Calculations on the gas-phase reaction AsMe2(iBu) → AsMe2 + iBu with PBE0-D3(BJ) yield a r(As-C), leaving ligand, reactant geometry of 1.974 angstrom, a total Wiberg-Mayer bond order to the leaving ligand of 0.95, a relaxed stretching force constant of the bond being broken of 235 N/m, a sum of Bader atomic charges over the leaving ligand in the reactant of -0.28 e and an electronic dissociation energy to frozen fragments of 302 kJ/mol.
Calculations on the gas-phase reaction As(vinyl)Cl2 → AsCl2 + vinyl with PBE0-D3(BJ) yield a r(As-C), leaving ligand, reactant geometry of 1.927 angstrom, a total Wiberg-Mayer bond order to the leaving ligand of 0.96, a relaxed stretching force constant of the bond being broken of 269 N/m, a sum of Bader atomic charges over the leaving ligand in the reactant of -0.26 e and an electronic dissociation energy to frozen fragments of 311 kJ/mol.
With PBE0-D3(BJ), we obtain for the gas-phase reaction AsMe2(iPr) → AsMe2 + iPr a r(As-C), leaving ligand, reactant geometry of 1.983 angstrom, a total Wiberg-Mayer bond order to the leaving ligand of 0.93, a relaxed stretching force constant of the bond being broken of 226 N/m, a sum of Bader atomic charges over the leaving ligand in the reactant of -0.26 e and an electronic dissociation energy to frozen fragments of 285 kJ/mol.